Calculations on an adlayer of MoCp on Mo/N-terminated β-Mo2N(001) (1.08 nm² cell) with rev-vdW-DF2 (remark: not checked against measurements) yield a mean formation energy per adsorbate (0.9 per nm², against Mo(s), CH4(g) and H2(g)) of 5.12 eV, a mean formation energy per adsorbate (2.8 per nm², against Mo(s), CH4(g) and H2(g)) of 4.76 eV, a mean formation energy per adsorbate (3.7 per nm², against Mo(s), CH4(g) and H2(g)) of 4.98 eV and a mean formation energy per adsorbate (4.6 per nm², against Mo(s), CH4(g) and H2(g)) of 5.30 eV. With hybrid DFT (HSE06), we obtain for Sr3Ag2 in R-3, no. 148 (r2SCAN structure) a mean Fermi velocity of 4.59 ×10⁵ m/s. Calculations on an In atom (bonded to 5 O; 3.78 Å from the defect) at an O vacancy holding one H (charge +1; as H on metal; the missing O was bonded to 1 In, 1 Ga and 1 Zn; nearest metals Ga at 1.8 Å, Zn at 2.1 Å, In at 2.4 Å, Zn at 3.0 Å and Ga at 3.5 Å) in amorphous form of InGaZnO4 with DFT (r2SCAN) (remark: such values missed their lab check, which had only other elements; a learned potential made the glass; includes a lasting rearrangement of the glass; the sign means little, as η is near 1) yield a quadrupole coupling C_Q of ¹¹⁵In of 185 MHz and a field-gradient asymmetry η of 0.94. Calculations on aqueous Ge–O bond hydrolysis in the SiGe oxide cluster model Ge(OH)3-OSi(OH)3 (3 further explicit waters, in pure water, associative path) with B3LYP-D4/C-PCM (remark: this method missed its lab check) yield a Gibbs energy rise at 25 °C (between the two points that set ωB97M-V's barrier) of 37.5 kJ/mol. With scalar-relativistic MP2, we obtain for an isolated pair of neutral Cu and Ru atoms (lowest electronic state found, relative to the separate atoms) (remark: not checked against measurements; less sure, as one determinant describes the pair poorly) an interaction energy (1 Å apart) of 121.8 eV, an interaction energy (1.1 Å apart) of 75.38 eV, an interaction energy (1.2 Å apart) of 46.14 eV and an interaction energy (1.5 Å apart) of 10.49 eV. Calculations on Cu at the Σ5 (310)[001] symmetric tilt grain boundary in fcc Al (one solute atom per 1.01 nm²) with RPBE (remark: the same calculation in r2SCAN missed its lab check) yield a segregation energy from a substitutional site in bulk Al (negative if bound) (most stable site) of -0.35 eV. Calculations on interstitial Zn in Si-rich a-SiN:H (13 at.% H) (Fermi level at mid-gap) with HSE06 on r2SCAN geometries (remark: not checked against measurements; the glass is a bond-switching model; no lower charge was tried) yield a most stable charge state of 0.00 e. With DFT (r2SCAN), we obtain for an O atom (bonded to 1 Ga and 2 Zn; 2.47 Å from the defect) at an O vacancy (charge 0; the missing O was bonded to 1 In, 2 Ga and 1 Zn; nearest metals Ga at 1.6 Å, In at 1.7 Å, Ga at 2.1 Å, Zn at 2.5 Å and Zn at 3.6 Å) in amorphous In-Ga-Zn oxide (In:Ga:Zn = 1:2:1) (remark: not checked against measurements; a learned potential made the glass; with the core hole its sign may differ) an initial-state O 1s binding-energy shift (relative to its element's mean in the defect-free film) of -0.30 eV and an initial-state O 1s binding-energy shift (relative to the same atom without the defect) of 0.07 eV. Calculations on V_O defect in amorphous In-Ga-Zn oxide, In/Ga/Zn = 5/1/3 (168-atom sample no. 1) with r2SCAN + transition-state theory (remark: a learned potential made the glass; not checked against measurements; a lower path may be missing) yield a log10 of the defect's diffusivity in cm²/s (charge +2, at 100 °C) of -19.6, a log10 of the defect's diffusivity in cm²/s (charge +2, at 200 °C) of -16.1, a log10 of the defect's diffusivity in cm²/s (charge +2, at 300 °C) of -13.8 and a log10 of the defect's diffusivity in cm²/s (charge +2, at 400 °C) of -12.2. Calculations on an isolated In⁰–Lu⁰ atom pair (lowest electronic state found, classical scattering by the repulsive part of the potential, by centre-of-mass energy) with scalar-relativistic ωB97M-V (remark: not checked against measurements) yield a momentum-transfer cross section (at 100 eV) of 5.44 Å², a momentum-transfer cross section (at 300 eV) of 3.45 Å², a momentum-transfer cross section (at 1000 eV) of 1.99 Å² and a momentum-transfer cross section (at 3000 eV) of 1.12 Å². With DD-r2SCAN, we obtain for Al-site Os (Os_Al) in corundum (Al2O3) (net spin 2 μB at charge +1 and 1 μB at charge 0) (remark: such values missed their lab check) a relaxation energy (charge +1, from the geometry of charge 0) of 1.09 eV, a Huang Rhys factor (charge +1, from the geometry of charge 0) of 13, an effective phonon energy (charge +1, along the +1/0 configuration coordinate) of 79 meV, a relaxation energy (charge 0, from the geometry of charge +1) of 1.11 eV, a Huang Rhys factor (charge 0, from the geometry of charge +1) of 13 and an effective phonon energy (charge 0, along the +1/0 configuration coordinate) of 78 meV. With r2SCAN+rVV10//rev-vdW-DF2, we obtain for loss of one Br atom from adsorbed Al(C2H5)Br2 to the surface, forming Al(C2H5)Br* and Br*, on Al-terminated Al3Ti(110) (remark: this method puts whole depositions too far uphill) a reaction energy (each species adsorbed separately) of 0.13 eV. With ωB97M-V//r2SCAN+rVV10, we obtain for the etch step (*Si)3SiH + H2O(g) → (*Si)2SiH(OH) + *SiH (H2O breaking the Si-Si back bond) on Si(111) terminated with one H per outermost Si atom (1.15 nm² cell) (remark: not checked against measurements) an adsorption energy before reaction (negative if bound) of -0.12 eV and a reaction energy (from the separated reactants to the product) of 0.05 eV. With r2SCAN+rVV10, we obtain for the etch step (*Ge)2GeF2 + HF(g) → (*Ge)GeF3 + *GeH (HF breaking the Ge-Ge back bond; once the site has reacted with 1 F2) on Ge(111) with a single fluorine atom chemisorbed on each first-layer germanium atom (1.25 nm² cell) (remark: an adsorbed atom starts beneath the surface; other bonds change too) a zero-point correction to the activation barrier (from the adsorbed state) of -0.06 eV, a zero-point correction to the transition-state energy (relative to the separated reactants) of 0.01 eV and a zero-point correction to the reaction energy (from the separated reactants to the product) of 0.01 eV. Calculations on a surface Si atom (bonded to 4 N; 3.6 Å below the adsorbate-free surface's top heavy atom) beside intact adsorbed RuO4 on amorphous Si3N4 bearing 4.3 NH2 groups and 4.3 NH groups per square nanometer (coverage 0.86 per nm²) with PBEsol ΔSCF on r2SCAN+rVV10 geometries (remark: its lab check passed, but had no case like this; one small patch, and a learned potential made the glass; the surface is metastable, as it has a lower form; a bond of the surface opens) yield a core-level Si 2p3/2 binding energy (from the vacuum level of the adsorbate-free surface, calibrated to one measured line) of 105.24 eV and a core-level Si 2p3/2 binding-energy shift (relative to the substrate's own line) of 0.13 eV. With PBEsol (partly with r2SCAN force constants) + T-matrix and Boltzmann transport, we obtain for In on Ga's site in zinc-blende GaSb in F-43m (neutral, 1e20 defects/cm³) (remark: the same calculation in r2SCAN missed its lab check; the host's gap nearly or wholly closes in this functional) a reduction of the lattice thermal conductivity at 300 K of 29 % and an added thermal resistivity at 300 K of 14 m K/kW. Calculations on the reaction [CH3O3S]* + Hf(NMe2)4 → NMe2* + [CH3O3S]Hf(NMe2)3* (Hf(NMe2)4 = tetrakis(dimethylamido)hafnium) at a full inhibitor layer of methanesulfonic acid (bound by MeSO3H + OH* → CH3SO3* + H2O; 4.2 per nm²), less one molecule per cell, on a-HfO2 slab with 6.7 surface OH per nm² (1.19 nm² cell) with HSE06-D3(BJ)//r2SCAN+rVV10 (remark: not checked against measurements; in the adsorbed product the ligand only bridges to the surface; one patch of a glass that a learned potential made; the reference layer relaxed to a lower form) yield a reaction energy (from the separated reactants to the adsorbed products) of -0.63 eV. Calculations on an F atom (bonded to 2 W of the surface) of reacted SiF4 (split into F3Si (on W) and F (on W)) on W(110) (clean surface) (coverage 0.88 per nm²) with r2SCAN on r2SCAN+rVV10 geometries (remark: other products may be lower) yield a Bader charge of F (ground state) of -0.73 e, a Bader charge of F (with the core hole, counting its charge) of -0.07 e and an adsorbate's gain of Bader electrons with the core hole (which overstates the charge transfer) of 0.42. With DFT (r2SCAN), we obtain for the H–F complex (H_i–F_O) in wurtzite BeO (in its lowest form at each charge) (remark: not checked against measurements) a lowest principal value of the elastic dipole (positive if it expands the crystal) (charge -2, Fermi level at the valence band top) of 16.0 eV, a middle principal value of the elastic dipole (positive if it expands the crystal) (charge -2, Fermi level at the valence band top) of 18.0 eV and a highest principal value of the elastic dipole (positive if it expands the crystal) (charge -2, Fermi level at the valence band top) of 30.4 eV. Calculations on a single ruthenium adatom on Co(0001) whose surface layer is a quarter Pb with transition-state theory on RPBE (remark: not checked against measurements; the adatom is metastable, as it's lower once it enters or rearranges the surface; the added element's arrangement is assumed) yield a rate per path of hopping in the easiest direction (25 °C) of 0.00075 s⁻¹, a rate per path of hopping in the easiest direction (100 °C) of 0.98 s⁻¹, a rate per path of hopping in the easiest direction (250 °C) of 3500 s⁻¹ and a rate per path of hopping in the easiest direction (400 °C) of 320000 s⁻¹. With RPBE//rev-vdW-DF2, we obtain for HCN* dissociation to CH* + N* at the (10-11) surface of ruthenium an activation barrier from the adsorbed reactant of 0.87 eV and an energy of the transition state relative to the gas-phase reactant of -0.73 eV. Calculations on single Cs atom on free-standing monolayer 1H-TaS2 with a single Ta vacancy (at the transition state for passing through) with rev-vdW-DF2 yield a distance from the sheet's mid-plane of 0.00 Å, a Bader charge of Cs of 0.63 e, a Hirshfeld moment of Cs of 0.00 μB, a net spin moment of 0 μB, a shortest Cs-S distance of 2.97 Å and a shortest Cs-Ta distance of 3.38 Å. With ωB97X-D3(BJ), we obtain for gaseous Mo(NH3)⁺ (sextet, cation of: amminemolybdenum) a Hirshfeld charge on the Mo atom of 0.65 e, a Hirshfeld charge on the ammine ligand of 0.35 e, a Hirshfeld spin population on the Mo atom of 4.89 and a Hirshfeld spin population on the ammine ligand of 0.10. Calculations on CO2 on amorphous SiO2 with 4.1 Si-CH3 groups/nm² (coverage 0.69 per nm², intact) with rev-vdW-DF2//r2SCAN+rVV10 (remark: not checked against measurements; one small patch, and a learned potential made the glass; at best metastable, as a reacted form is lower in r2SCAN+rVV10) yield an adsorption energy (negative if bound) of -0.29 eV.